Calculated properties

According to r2SCAN, Mg on Al's site next to interstitial H in wurtzite AlN (P63mc) (in its lowest form at each charge) (remark: not checked against measurements) has a lowest eigenvalue of the elastic dipole tensor in charge state 0 (positive for lattice expansion) of 6.6 eV, a P$_{2}$ (q = 0), elastic dipole tensor eigenvalue with P$_{1}$ ≤ P$_{2}$ ≤ P$_{3}$ (positive for expansion) of 9.1 eV and a largest principal value of the elastic dipole tensor in charge state 0 (positive for lattice expansion) of 10.8 eV.
At the HSE06 level, $\mathrm{Y_{i}}$ in diamond cubic elemental silicon (global-minimum configuration found for each charge state) (remark: the spin is unsure) shows a lowest principal value of the force dipole tensor at defect charge q = +1, Fermi level at the top of the valence band (positive when it dilates the crystal) of 13.2 eV, an intermediate principal component of the defect elastic dipole in charge state +1, Fermi energy at the valence-band maximum, positive for a defect that expands the host of 13.2 eV and an elastic dipole tensor, max. principal value (q = +1, E$_{F}$ at VBM, > 0 for expansion) of 15.6 eV.
At the HSE06 level, $\mathrm{Ta_{Hf}}$ in orthorhombic hafnium(IV) oxide (HfO$_{2}$) (Pca2$_{1}$) (global-minimum configuration found for each charge state) (remark: the supercell may bias an open shell's anisotropy; not checked against measurements) shows a lowest eigenvalue of the elastic dipole tensor in charge state 0 (positive for lattice expansion) of -3.8 eV, a P$_{2}$ (q = 0), elastic dipole tensor eigenvalue with P$_{1}$ ≤ P$_{2}$ ≤ P$_{3}$ (positive for expansion) of -2.2 eV and a largest principal value of the elastic dipole tensor in charge state 0 (positive for lattice expansion) of -1.8 eV.
According to r2SCAN, $\mathrm{Cl_{O}}$-$\mathrm{O_{i}}$ in α-aluminum(III) oxide (R$\bar{3}$c) (global-minimum configuration found for each charge state) (remark: not checked against measurements) has a lowest principal value of the force dipole tensor at defect charge q = -1, Fermi level at the top of the valence band (positive when it dilates the crystal) of 20.6 eV, an intermediate principal component of the defect elastic dipole in charge state -1, Fermi energy at the valence-band maximum, positive for a defect that expands the host of 38.7 eV and an elastic dipole tensor, max. principal value (q = -1, E$_{F}$ at VBM, > 0 for expansion) of 46.3 eV.
According to DD-r²SCAN, $\mathrm{Pt_{i}}$ in 4H-carborundum (P6$_{3}$mc) (global-minimum configuration found for each charge state) (remark: not checked against measurements) has a lowest principal value of the force dipole tensor at defect charge q = +2, Fermi level at the top of the valence band (positive when it dilates the crystal) of 22.3 eV, an intermediate principal component of the defect elastic dipole in charge state +2, Fermi energy at the valence-band maximum, positive for a defect that expands the host of 34.7 eV and an elastic dipole tensor, max. principal value (q = +2, E$_{F}$ at VBM, > 0 for expansion) of 36.0 eV.
At the r2SCAN level, $\mathrm{Tc_{In}}$ in bixbyite diindium trioxide (Ia$\bar{3}$) (global-minimum configuration found for each charge state) (remark: the supercell may bias an open shell's anisotropy; not checked against measurements) shows a lowest principal value of the force dipole tensor at defect charge q = +3, Fermi level at the top of the valence band (positive when it dilates the crystal) of 0.3 eV, an intermediate principal component of the defect elastic dipole in charge state +3, Fermi energy at the valence-band maximum, positive for a defect that expands the host of 1.2 eV and an elastic dipole tensor, max. principal value (q = +3, E$_{F}$ at VBM, > 0 for expansion) of 2.7 eV.
At the DD-r²SCAN level, $\mathrm{Ge_{Ga}}$-$\mathrm{O_{i}}$ in monoclinic gallium sesquioxide (global-minimum configuration found for each charge state) (remark: not checked against measurements) shows a lowest principal value of the force dipole tensor at defect charge q = +1, Fermi level at the top of the valence band (positive when it dilates the crystal) of 2.2 eV, an intermediate principal component of the defect elastic dipole in charge state +1, Fermi energy at the valence-band maximum, positive for a defect that expands the host of 8.7 eV and an elastic dipole tensor, max. principal value (q = +1, E$_{F}$ at VBM, > 0 for expansion) of 16.4 eV.
According to HSE06, $\mathrm{Sn_{Zr}}$ in baddeleyite (zirconium(IV) oxide) (global-minimum configuration found for each charge state) (remark: not checked against measurements) has a lowest eigenvalue of the elastic dipole tensor in charge state 0 (positive for lattice expansion) of -3.2 eV, a P$_{2}$ (q = 0), elastic dipole tensor eigenvalue with P$_{1}$ ≤ P$_{2}$ ≤ P$_{3}$ (positive for expansion) of -0.7 eV and a largest principal value of the elastic dipole tensor in charge state 0 (positive for lattice expansion) of 2.4 eV.